DFT results

Formula & Symmetry & Case & Functional & Remark & Result \\
\hline
La3YPo4 & Pm-3m & - & DFT (PBEsol) & - & E_f -1.17 eV atom⁻¹ \\
intermetallic BaGa2Al4 & - & (110) film, approximately 9 Å thick, indexed in the ordered unit cell, with Ge on the outermost Ga sites & MS-B86bl & doubtful & density of states within about 0.2 eV of the Fermi energy 0.242 states/eV per atom \\
molybdenum vanadium oxide (Mo2VO6) & P42/mnm & (001) slab, 16.6 Å thick layer & BEEF-vdW & doubtful: the cell's symmetry or starting geometry may have kept it from a lower structure & magnetic moment per atom 0.16 μB/atom \\
intermetallic Mg2Y3Al & P-3m1 & point defect Cd_Mg, on 1 of 12 sublattice sites & optB88-vdW & - & density of states within about 0.4 eV of the Fermi energy 0.864 states/eV per atom \\
intermetallic CaNi2Ga & P63/mmc & (10-10) slab, 10.6 Å thick layer & r2SCAN+rVV10 & - & WF 3.51 eV \\
TiGeO4 & I41md & neutral point defect Vac_Ge, 48-atom supercell, elemental reference states & BLYP & doubtful: it includes the strain energy of another functional's geometry & defect formation enthalpy ΔHf 9.52 eV \\
Zn2SSe & Pm & point defect Sb_S (site 1 of 3), on 1 of 6 sublattice sites & HLE17 & doubtful: the moment doesn't fit the electron count, so bands are partly filled on this k-mesh & computed largest Eg near the Fermi energy 1.107 eV; computed occupied-unoccupied gap 0.000 eV \\
tin germanide (SnGe4) & Cm & neutral point defect Vac_Ge (site 3 of 8), supercell size: 30 atoms & DFT-LDA & doubtful: a label or description may not fit the structure that was computed & density of states within about 0.4 eV of the Fermi energy 0.218 states/eV per atom \\
MgSnSi2O6 & C2/c & - & hybrid DFT (HSE06) & - & unit cell dimension a 10.69 Å; cell length b 9.735 Å; c 5.449 Å; crystallographic density Dx 3.671 g/cm3; mean NN distance 1.702 Å; lattice parameter β (conventional cell) 109.6 deg \\
Mg11MnB4N12 & Amm2 & distant pair & MS-PBEl & doubtful: it includes the strain energy of another functional's geometry & defect–defect interaction energy (negative if attractive) 0.041 eV \\
vanadium copper telluride (V4CuTe8) & F-43m & (001) slab, 16.1 Å thick layer & hybrid DFT (HSE06) & doubtful: the cells may be in different spin or electronic states, so their differences needn't come from the stated change & magnetic moment per atom 0.54 μB/atom \\
cesium rubidium gold oxide (CsRbAu2O2) & Immm & - & DFT (r2SCAN) & - & E_f -0.94 eV atom⁻¹ \\
Na2ScSbTe4 & P2/m & point defect Ti_Sb, on 1 of 4 sublattice sites & SCAN+rVV10 & - & net spin magnetic moment per cell 1.001 μB; largest local magnetic moment (spin contribution) 0.919 μB \\
intermetallic YRhZn4 & F-43m & point defect La_Y, on 1 of 4 sublattice sites & mBEEF & - & computed largest Eg near the Fermi energy 0.272 eV; computed occupied-unoccupied gap 0.272 eV \\
Cu3Au-type Pt3Sn & - & (311) slab, 6.0 Å thick layer & DFT (r2SCAN) & - & mean NN distance 2.682 Å; z_max − z_min of the slab's atomic positions 4.917 Å; closest atom–atom distance 2.637 Å \\
intermetallic La2PdGa & P4/mmm & (110) slab, 5.1 Å thick layer & PBEsol+DMFT & - & maximum dynamically screened moment of a d shell in the paramagnetic state 0.018 μB; maximum equal-time d-shell moment 0.770 μB; m*/m_band 1.004 \\